Calculated properties

- Ni2Al3 (P-3m1), O at a vacancy of Ni near Ni on Al's site, replacing one 1a Al atom: PBEsol (remark: not checked against measurements; it's magnetic in only some functionals) formation energy relative to that of off-center O on Al's site, at the 1a Al site -1.23 eV